{"compound": "surface-hydroxylated m-HfO2(-111) (2.3 OH_t and 2.3 OH_br per nm²)", "system": "surface Hf atom (bonded to 6 O, and to C and Zn of the adsorbate; 1.6 Å below the adsorbate-free surface's top heavy atom) beside intact adsorbed ZnMe2, coverage 0.76 per nm²", "method": "HSE06 ΔSCF on r2SCAN+rVV10 geometries", "remark": "its lab check passed, but had no case like this; its calibration, in a metal, may not carry over; less sure for a transition metal in a compound", "E_B(Hf 4f7/2) (adsorbate-free surface E_vac = 0, calibrated to one experimental line) [eV]": 21.51}